rev-vdW-DF2 predicts that the band of the O-H stretch of hydrogen-bonded OH bonded to two Al (one mode per cell) at the reacting site before the step Ru(dmbd)(CO)3 → Ru(dmbd)(CO)2* + CO (dmbd = 2,3-dimethylbutadiene) on hydroxylated α-Al2O3(0001), with 15.3 bridging OH per nm² (1.4 nm² cell) (remark: not checked against measurements) has an I_IR per cell (E ⊥ surface) of 0.2 km/mol.
RPBE//rev-vdW-DF2 gives the reaction Si2H6* → SiH3SiH2* + H* on Co/Si-terminated CoSi(100) precovered with 1.3 iPr-amd per nm² (1.56 nm² cell, iPr-amd: N,N'-diisopropylacetamidinate) (remark: not checked against measurements; it may split as it lands) a surface reaction energy ΔE, each adsorbate in its own cell of -0.61 eV.
ωB97X-D3(BJ) predicts that the gas-phase protonolysis TS for WF₃I₃ + HI → WF₂I₄ + HF (singlet path) has a W···F separation in the bond undergoing cleavage of 2.09 Å, a Mayer bond order of the breaking W–F bond of 0.53, a H···I separation in the bond undergoing cleavage of 1.76 Å, a Mayer bond order of the breaking H–I bond of 0.65, a bond-forming W···I distance of 3.27 Å and a Mayer bond index for the forming W-I bond of 0.47.
r2SCAN+rVV10 gives the reaction Si-Si + HCl → Si-Cl + H-Si of one molecule with one Si-Si bond in Si₅₂N₅₆H₁₆ model of Si-rich a-SiN:H with 13% hydrogen content (at one 2.41 Å bond picked as typical, with the attacked Si bonded to 1 H, 2 N and 1 Si, and the leaving Si to 3 N and 1 Si at angles of 107°, 110° and 111° to the bond) (remark: this method missed its lab check on reaction energies; the glass is a bond-switching model) a ΔG_rxn (25 °C, each gas at 1 bar) of 0.83 eV, a ΔG_rxn (400 °C, each gas at 1 bar) of 1.45 eV and a ΔG_rxn (900 °C, each gas at 1 bar) of 2.25 eV.
r2SCAN-D4/SMD//B3LYP-D4 gives the aqueous BF₂-OSi(OH)₃ + H2O reaction with NH₃ assistance (B-O cleavage, borosilicate glass cluster model) (3 further explicit waters, etchant at 1 mol/L, associative path) (remark: this method missed its lab check; no saddle was found, so a constrained structure stands in for it; in ωB97M-V/SMD it lies below a neighboring minimum, so is no barrier from that side) a G_rel of the 1st TS (B–O formation with 2-fold H transfer, 25 °C, separated reactants as reference) of -4.3 kJ/mol.
r²SCAN gives a Si antisite on the Hf site (Si_Hf) in hafnon (HfSiO₄) (net spin 0 μB at charge 0 and 1 μB at charge -1) (remark: from an extrapolated curve; such barriers missed their lab check, and real ones can be far lower) a height of the crossing point above the initial-state minimum in the configuration coordinate diagram, electron capture at q = 0 of 0.04 eV and a ΔE_b for e⁻ capture (Marcus), initial charge state 0 of 0.02 eV.
PBEsol molecular dynamics gives one impact of a neutral 15 eV Ar atom on initially bare Si(100), with buckled dimers (p(2×2)), after adding 13.5 F per nm² (incident along the normal, aimed at a point 0.1 Å from the highest atom, which is F, on a line that passes 0.10 Å from F 1.0 Å above the top and 1.01 Å from Si 0.2 Å below the top, slab at 0 K) (remark: not checked against measurements; one trajectory, not a mean) an Ar projectile depth at deepest penetration (from the topmost host atom, positive downward) of -0.65 Å and an E_recoil,max (slab atoms) of 10.06 eV.
r²SCAN predicts that polar orthorhombic Hf₀.₅Zr₀.₅O₂ (space group Pca2_1) with 12.5% of the cations replaced by La and 6.25% by Mo (stress-free, one quasi-random Hf13Zr13La4Mo2O64 cell) has an average clamped static dielectric constant of 29.5, a static dielectric constant along the long a axis at fixed strain of 22.2, an ε_b at fixed strain (static) of 34.1 and a static dielectric constant along the polar c axis at fixed strain of 32.1.
PBEsol predicts that antisite disorder in CoAl (Pm-3m) (long-range order parameter 0.91, where 1 is ordered and 0 random, begun with parallel moments) (remark: from only two cells; a cell was relaxed with other moments than it ended with) has a typical d_NN(Al–Al) of 2.77 Å, a typical distance d(Al–Co) to the closest Co atom of 2.42 Å and a typical d_NN(Co–Co) of 2.81 Å.
r²SCAN gives a V_O–2H complex near the o-Hf₀.₅Zr₀.₅O₂(100)/a-SiO₂ interface (3.0 Å into the orthorhombic Hf0.5Zr0.5O2 from interface 1) (remark: one site in one model; a nearby site is lower; a lower state of another sort isn't counted; the passivant doesn't stay bonded at the defect; its depth differs with its charge; not checked against measurements) a binding energy (positive if bound) relative to 2 separate atoms of interstitial H 6.2 Å into the orthorhombic Hf0.5Zr0.5O2 (Fermi level at the VBM of orthorhombic Hf0.5Zr0.5O2) of 0.03 eV.
r2SCAN with HSE06 band edges gives Rh on Li's site in ferroelectric LiNbO3 (R3c) (in the growth that favours it most, with chemical potentials relative to the elements of 0 eV for Rh and -3.02 eV for Li) (remark: not checked against measurements) an E_form at the VBM (q = -2) of 10.31 eV and a formation energy for E_F in the middle of the band gap of -0.49 eV.
TASK on r2SCAN geometries predicts that cubic SiC (3C, F-43m) with 6.25% of the carbon atoms replaced by selenium (3.0×10²¹ cm⁻³) (periodic array of neutral dopants, at the undoped r2SCAN lattice, no spin-orbit coupling) (remark: not checked against measurements) has a free-electron count per dopant of 2.
TASK on r2SCAN geometries gives Si-doped InAlP₂ (P-4m2, 1.4×10²¹ cm⁻³, 12.5% of Al sites substituted) (ordered alloy, periodic array of neutral dopants, at the undoped r2SCAN lattice, no spin-orbit coupling) (remark: the same calculation in HSE06 missed its lab check) a c-axis optical effective mass of the undoped host at the same electron density in the rigid-band approximation of 0.381 mₑ and an in-plane (⊥ c) electron optical mass for the rigid-band host at equal carrier concentration of 0.504 mₑ.
HSE06 on r2SCAN+rVV10 geometries gives a 6L WSe₂ stack with AbA BcB AbA CaC AbA BcB stacking (sites lettered from the bottom, anions in capitals) (remark: not checked against measurements) a contribution of layer 6 from the bottom to the valence band maximum of 2 %, an E_C − E_vac,top at 0.56 of the Γ→K path of -3.661 eV, a CBM weight on layer 1 from the bottom of 3 %, a CBM weight on layer 2 from the bottom of 10 %, a CBM weight on layer 3 from the bottom of 25 % and a CBM weight on layer 4 from the bottom of 37 %.
LDA predicts that Pca2₁ HfO₂:C (1.56% anion-site substitution, 1.56% of O sites vacant for charge compensation) (stress-free, Hf32CO62 cell, single domain, axis 1 the long one and 3 along the polarization as counted from fluorite) (remark: not checked against measurements) has an elastic modulus C44 of 88 GPa, an elastic modulus C55 of 90 GPa and an elastic modulus C66 of 125 GPa.
r2SCAN ΔSCF on HSE06+D3(BJ) geometries predicts that an O atom (bonded to 1 H at 0.97 Å and 2 Hf at 2.10 to 2.17 Å; bonded to the added H; 1.1 Å into the amorphous HfO2 from the interface) at Cl on S's site with added H (charge +1; spin moment 1 μB; 0.6 Å into the monolayer MoS2 from the interface) in a stack of a-HfO₂ on monolayer MoS₂ (remark: atoms' shifts narrowly missed their lab check; one small model of the interface; the mean of any spin-split line) has an O 1s binding energy shift relative to the average inside the defect-free amorphous HfO₂ of 1.62 eV.
r2SCAN with HSE06 band edges gives a Ti interstitial (Tiᵢ) in InAlP₂ (P4̄m2, #115) (remark: a lower state may be missing; less sure for a partly filled d or f shell; an unsure finite-size correction; a charge may not be stable) an ε(3+/2+) − E_v of 0.62 eV and an E_c − ε(3+/2+) of 1.65 eV.
r²SCAN gives an O atom (bonded to 2 In and 2 Ga; 3.15 Å from the defect) at an O vacancy holding one H (charge +1; as H on metal; the missing O was bonded to 4 In; nearest metals In at 2.1 Å, In at 2.1 Å, In at 2.4 Å, In at 2.5 Å and Ga at 3.4 Å) in amorphous ternary oxide containing indium and gallium in a mole ratio of 2 to 1 (remark: not checked against measurements; a learned potential made the glass; without the cell's charged background, about 0.2 eV higher per unit of positive charge; with the core hole its sign may differ) an initial-state O 1s core-level binding energy shift relative to the O average in the defect-free film of 0.09 eV and an initial-state oxygen 1s core-electron binding energy minus that of the same atom without the defect of 0.10 eV.
PBEsol ΔSCF on r2SCAN+rVV10 geometries gives an F atom (in C2F3; bonded to C; F-C 1.31 Å) of reacted hexafluorobutadiene (split into C2F3 (on N and Si), C2F2 (on N and Si) and F (on Si)) on bare β-Si3N4(0001) (coverage 0.67 per nm²) (remark: not checked against measurements; the surface is metastable, as it has a lower form; other products may be lower; less sure, as electrons probably drifted into a level that the hole pulls down) a ΔBE F 1s vs. gaseous C₄F₆ reference (F bonded to C, r(F–C) 1.35 Å) of -0.13 eV.
HSE06 gives Ba substituting for Y (Ba_Y) in YAG (Y₃Al₅O₁₂) (remark: a lower state may be missing; not checked against measurements) a luminescence band width at 300 K for capture of an electron by the defect with charge 0 of 0.66 eV.
HSE06 on r2SCAN+rVV10 geometries gives HfS₂ (P-3m1) with 11.1% Ta substitution for Hf (1.7×10²¹ cm⁻³) (bulk layered crystal, periodic array of neutral dopants, at the undoped r2SCAN+rVV10 lattice, no spin-orbit coupling) (remark: not checked against measurements; unreliable, as the coarse k-mesh may polarize the carriers falsely; its carriers are neither clearly free nor bound) a total magnetization per dopant atom of 1 Bohr magnetons, a local spin moment m_Ta of 0.41 Bohr magnetons and a magnetic moment on the nearest neighbors of Ta of -0.01 Bohr magnetons.
HSE06 gives a defect pair of Sn substituting for Zn and Ag substituting for Zn (Sn_Zn–Ag_Zn) in B4 ZnO (in its lowest form at each charge) (remark: not checked against measurements) a relaxation volume for q = +2, E_F at the VBM of 19.8 Å3, a ΔV_rel (q = +2, E_F = E_C) of 25.0 Å3, a dE_f/dε_∥ ((001) biaxial strain, tension positive, charge state +2, E_F = E_VBM) of -258 meV/%, a strain derivative of the defect formation energy for uniaxial stress along [100] (tensile strain positive), charge state +2, E_F at the VBM, minimum over defect orientations of -108 meV/% and a formation energy change per unit tensile strain under [100] uniaxial stress, highest value over orientations, q = +2, E_F at the valence band maximum of -52 meV/%.
PBEsol on HSE06 geometries gives B on N's site in h-BN (P63/mmc) (at the measured lattice, charge +1, spin 1/2, about C1 symmetry) (remark: the state is in doubt) a spin population summed over all B atoms of 0.75 electrons and a spin population summed over all N atoms of 0.25 electrons.
r2SCAN with half a core hole gives an O atom (neighbours Ga at 1.84 Å (which has 4 O), Ga at 1.88 Å (4 O), Ga at 1.96 Å (5 O)) in amorphous ternary oxide containing gallium and zinc in a mole ratio of 1 to 2 (defect-free, quenched sample 5, 1 eV broadening, energy scale calibrated to ZnO's measured peak) (remark: such values missed their lab check; a learned potential made the glass) an O K-edge absorption threshold (taken at a cross-section of 0.25 Mb) of 533.30 eV, an absorption-weighted mean photon energy ⟨E⟩ at the O K edge from 528 to 548 eV of 539.36 eV, a position of the 1st of 3 absorption peaks at the O K edge of 535.6 eV, an E_peak (O K-edge XAS, 2nd of 3 peaks) of 537.9 eV and an E_peak (O K-edge absorption, peak 3 of 3) of 542.0 eV.
HSE06 ΔSCF on r2SCAN geometries gives Al on Ge's site next to F on O's site in rutile GeO2 (P42/mnm) (charge 0, atom: O with 2 Ge at 1.86 to 1.87 Å and 1 Al at 1.87 Å, 1.9 Å from the defect) (remark: such values missed their lab check) an O 1s BE shift vs. pristine crystal of -0.41 eV.
r²SCAN gives a Ga atom (with a share of the trapped electrons; neighbours O at 1.92, 1.95, 2.00 and 2.01 Å; nearest metal Ga at 2.53 Å; 1.65 Å from the defect) at an O vacancy (charge 0; the missing O was bonded to 3 Ga; nearest metals Ga at 1.5 Å, Ga at 1.6 Å, Ga at 2.3 Å, Ga at 3.4 Å and Ga at 3.4 Å) in amorphous ternary oxide containing gallium and zinc in a mole ratio of 5 to 1 (remark: a learned potential made the glass) a number of s electrons gained within the atom's sphere on introducing the defect of 0.06.
r2SCAN on r2SCAN+rVV10 geometries gives a surface Hf atom (bonded to 3 O and 4 F, and to N of the adsorbate; 2.7 Å below the adsorbate-free surface's top heavy atom) beside intact adsorbed N2 on F-terminated amorphous HfO₂ (6.7 F nm⁻²) (coverage 0.84 per nm²) (remark: one small patch, and a learned potential made the glass; the surface is metastable, as it has a lower form) an atoms-in-molecules (AIM) charge on Hf in the ground state of 2.70 e and an atoms-in-molecules (AIM) charge on Hf with the core vacancy present and its charge counted of 2.87 e.
r2SCAN+rVV10//rev-vdW-DF2 gives the elementary step W(CH₃)₆* → W(CH₂)(CH₃)₅* + H* on Si-terminated WSi₂(112) (tetragonal phase) at an initial H* coverage of 7.2 nm⁻² (1.24 nm² cell) (remark: the same calculation in rev-vdW-DF2 missed its lab check on clean surfaces' barriers; only an estimate, as no saddle converged) an E_a from the adsorbed reactant of 0.74 eV.
B3LYP-D4/C-PCM gives the second transition state in the aqueous cleavage of the Si-O bond of Si(CH2OH)(OH)2-OSiH3 (a cluster model of a low-k film or a silane's monolayer) by H3PO4 (3 further explicit waters, etchant at 1 mol/L, associative path; at this point: H transfer) a Si(central)–O(leaving) bond length of 1.830 Å and a magnitude of the imaginary vibrational frequency of 359 cm⁻¹.
LAK on r2SCAN geometries predicts that an O atom (bonded to 2 Ga and 1 Zn; 3.30 Å from the defect) at interstitial H (charge +1; as a hydroxyl; nearest metals Zn at 2.4 Å, Ga at 2.5 Å, Zn at 2.6 Å, Ga at 2.6 Å and Zn at 2.8 Å) in amorphous ternary oxide containing gallium and zinc in a mole ratio of 1 to 5 (remark: such values missed their lab check; a learned potential made the glass) has a ¹⁷O quadrupole coupling constant (C_Q) of 5.22 MHz.
harmonic transition-state theory on optB88-vdW//rev-vdW-DF2 predicts that the reaction Hf(HCl)Cp(NH)Cl2* → HfCp(NH)Cl2* + HCl* on Hf/N-terminated HfN(100) (remark: the same calculation in rev-vdW-DF2 missed its lab check on barriers; an adsorbate's ring lies on the surface, and has nearly left its metal; the barrier may be far too high, as the path may not begin at the reactant's lowest pose; only an estimate, as no saddle converged; a reactant or product has no intact minimum) has a lg(k_fwd/s⁻¹) at 200 °C of 6.7, a lg(k_fwd/s⁻¹) at 300 °C of 7.7 and a lg(k_fwd/s⁻¹) at 400 °C of 8.4.
LDA gives rock-salt AlN doped with 25 at.% Y (cation basis) (stress-free, one quasi-random Al36Y12N48 cell) (remark: the same calculation in r2SCAN+rVV10 missed its lab check) a relative energy (wurtzite phase = 0) of 156.8 meV per formula unit.